Calculated properties

formula, symmetry, method, result, expt.
NH4Cu2F5, Cc, DFT (r2SCAN), density 3.40 g/cm³; energy above competing phases 11 meV/atom; cohesive energy 3.58 eV/atom, -
LiFe(SO4)F2, P-1, r2SCAN+U, density 2.87 g/cm³; energy above competing phases 16 meV/atom, -
K3FeO3, C2/m, DFT (PBE), density 2.85 g/cm³; energy above competing phases 10 meV/atom; cohesive energy 3.80 eV/atom, -
Co2As2O7, P-31m, r2SCAN+U, density 4.23 g/cm³, -
LiBC4N4, P-43m, DFT (r2SCAN), density 1.22 g/cm³; energy above competing phases 442 meV/atom; cohesive energy 5.77 eV/atom, "density 1.228 g/cm³ (cubic, calculated from X-ray cell)"
PtRhO3F, Pm, DFT (r2SCAN), density 9.23 g/cm³; energy above competing phases 73 meV/atom; cohesive energy 4.34 eV/atom, -
Mg2Rh, I4/mmm, DFT (r2SCAN), density 4.97 g/cm³; energy above competing phases -38 meV/atom; cohesive energy 3.38 eV/atom; states at Fermi level 0.30 per eV per atom, -
CsLiCdSe2, I-4m2, DFT (r2SCAN), density 4.73 g/cm³; energy above competing phases -39 meV/atom; cohesive energy 2.93 eV/atom, -
BiBS3, P63, r2SCAN+rVV10, density 4.66 g/cm³; energy above competing phases 73 meV/atom; cohesive energy 4.01 eV/atom, -
BaBi2O4, C2/m, DFT (r2SCAN), density 8.54 g/cm³; energy above competing phases 180 meV/atom; cohesive energy 4.22 eV/atom, -
ordered Hf0.5Zr0.5Fe2, F-43m, DFT (r2SCAN), density 9.29 g/cm³; cohesive energy 5.34 eV/atom; states at Fermi level 0.548 per eV per atom, -
MgAu2Ga, P63/mmc, DFT (r2SCAN), density 11.20 g/cm³; energy above competing phases -24 meV/atom; cohesive energy 3.29 eV/atom; states at Fermi level 0.21 per eV per atom, -
RbLi2NbS4, I-42m, DFT (r2SCAN), density 2.68 g/cm³; energy above competing phases 38 meV/atom; cohesive energy 4.13 eV/atom, -
Cs2Co2Se2Cl, I4/mmm, r2SCAN+rVV10, density 5.33 g/cm³; energy above competing phases 50 meV/atom; cohesive energy 3.71 eV/atom; states at Fermi level 0.36 per eV per atom, -
LiBaVS4, Ama2, DFT (PBE), density 2.95 g/cm³; cohesive energy 4.36 eV/atom, -
SrAc2Sc2O7, I4/mmm, DFT (r2SCAN), density 6.95 g/cm³; energy above competing phases 44 meV/atom; cohesive energy 6.69 eV/atom, -
Ar2FeScF6, Fm-3m, r2SCAN+U, density 3.66 g/cm³; energy above competing phases 143 meV/atom, -
BeCN2, Pna21, DFT (r2SCAN), density 3.32 g/cm³; energy above competing phases 127 meV/atom; cohesive energy 5.72 eV/atom, -
CrP2, C2/m, r2SCAN+rVV10, density 5.07 g/cm³; energy above competing phases 56 meV/atom; cohesive energy 4.00 eV/atom; states at Fermi level 0.20 per eV per atom, -
LaFe3Si2, Imma, DFT (PBE), density 6.77 g/cm³; energy above competing phases 84 meV/atom; cohesive energy 5.10 eV/atom; states at Fermi level 0.91 per eV per atom, -
TiReSi, P-62m, DFT (r2SCAN), density 10.17 g/cm³; energy above competing phases -225 meV/atom; cohesive energy 6.42 eV/atom; states at Fermi level 0.21 per eV per atom, -
Cs2Te, Fm-3m, r2SCAN+rVV10, density 3.76 g/cm³; cohesive energy 2.59 eV/atom, Cs2Te (Pnma): density 4.3 g/cm³ (pycnometric)
(PSCl3)(SCl3)(PCl6), P3, r2SCAN+D4, density 2.10 g/cm³; energy above competing phases 87 meV/atom, -
monoclinic Cr3S4, -, r2SCAN+rVV10, density 4.07 g/cm³; energy above competing phases -5 meV/atom; cohesive energy 4.39 eV/atom; states at Fermi level 0.19 per eV per atom, density 4.158 g/cm³ (x-ray)